Ta dissolved in tetragonal tungsten disilicide (WSi2) in I4/mmm (rich limits set by the pure elements or spontaneous vacancies, ignoring other compounds) was studied in RPBE on r2SCAN geometries (remark: the same calculation in r2SCAN missed its lab check; may not be converged with the cell's size; this route is in doubt), where its activation energy for W-vacancy-mediated diffusion at equilibrium under W-rich conditions, referenced to the most stable site equals 9.43 eV and its Si-rich equilibrium activation enthalpy of diffusion via V_W, with its most stable site as the zero of energy equals 8.52 eV.
Within RPBE on r2SCAN geometries, Cu dissolved in hexagonal tungsten carbide (WC) in P-6m2 (rich limits set by the pure elements or spontaneous vacancies, ignoring other compounds) (remark: the same calculation in r2SCAN missed its lab check) is found to have an activation energy for W-vacancy-mediated diffusion at equilibrium under W-rich conditions, referenced to the most stable site of 8.65 eV, a W-rich equilibrium activation enthalpy of diffusion via V_C, with its most stable site as the zero of energy of 5.68 eV, a C-rich equilibrium activation enthalpy of diffusion via V_W, with its most stable site as the zero of energy of 8.24 eV and an activation energy for C-vacancy-mediated diffusion at equilibrium under C-rich conditions, referenced to the most stable site of 6.90 eV.